At the r2SCAN level, Ge on Ru's site at the top of the slip by [001] on (110) in RuAl in Pm-3m (remark: this method probably overstates the magnetism) shows a magnetic moment of Ge (on the site nearest the fault plane) of 0.00 μB and a magnetic moment of Ge (far from the fault) of 0.00 μB.